First-principles data

We ran GFN1-xTB (tight binding) on an ultrathin sheet of NbSSe (strained +0.5% along both in-plane axes) and found that its DOS near E_F (about ±0.2 eV) is 1.545 states/eV per atom, its strain energy per atom is 0.413 meV atom⁻¹ and its average in-plane stress σ_2D (+ tensile, − compressive) is 0.353 N/m.

We ran PBEsol on MnCoTe2 (Pmma) (-2% biaxial strain in the (001) plane) and found that its DOS near E_F (about ±0.2 eV) is 0.819 states/eV per atom, its spin polarization ratio near the Fermi energy is -1.87 %, its maximum local spin moment is 2.372 Bohr magnetons and its avg. in-plane stress (+ = tension) is -3.317 GPa.

We ran r2SCAN on Sn4Cu3Au (C2/m) (biaxial ε_∥ = +1.6%, (001) plane) and found that its DOS near E_F (about ±0.2 eV) is 0.316 states/eV per atom, its strain energy per atom is 4.539 meV atom⁻¹ and its avg. in-plane stress (+ = tension) is 2.239 GPa.

We ran PBE on TiSi2NbC4 (P3m1) (-2.4% biaxial strain parallel to (0001), zero out-of-plane strain) and found that its DOS near E_F (about ±0.2 eV) is 0.310 states/eV per atom.